Computed values

1. Sn4S7Te in No. 160: LDA energy of formation -0.42 eV per atom
2. BaSrAl4 in Imm2: PBEsol energy of formation -0.27 eV per atom
3. Cr4Zn in No. 87: r2SCAN energy of formation 0.37 eV per atom
4. Ba3CaAg4Sn4 in C2: MS2 (remark: doubtful: it includes the strain energy of another functional's geometry) energy of formation -0.54 eV per atom
5. ZrTe4 in No. 124: PET-OMAD-S (machine-learned potential) energy of formation -0.62 eV per atom
6. OsPdAs in No. 216: PBEsol+SOC energy of formation 0.16 eV per atom
7. TaHfMo4 in No. 164: optB88-vdW energy of formation -0.06 eV per atom
8. BaNi2Si in No. 59: PBEsol energy of formation -0.49 eV per atom